Computed values

Formula, Symmetry, System, Theory, Result
orthorhombic ZnSiN2, Pna21, -, r²SCAN with HSE06 band edges, p type limit above valence band 1.45 eV; n type limit below conduction band 0.75 eV
HfZrO4, "Pc, no. 7", "(Al_Hf + H_i) complex, alloy in an ordered configuration", HSE, metastable transition level above valence band (0/-1) 5.43 eV; metastable transition level below conduction band (0/-1) 0.15 eV; metastable transition level above valence band (-1/-2) 3.38 eV; metastable transition level below conduction band (-1/-2) 2.21 eV
Al2SbAs, "I-42d, no. 122", As_Al, r²SCAN+rVV10 with HSE06 band edges, emission width at 300 K (electron capture at charge +1) 0.22 eV
V2Mo2O11, "R-3m, no. 166", -, r²SCAN+rVV10, exfoliation energy 38.0 meV/Å²; exfoliation energy 64 meV/atom; layer ionisation energy 8.96 eV; layer electron affinity 7.87 eV; layer thickness between outermost nuclei 8.84 Å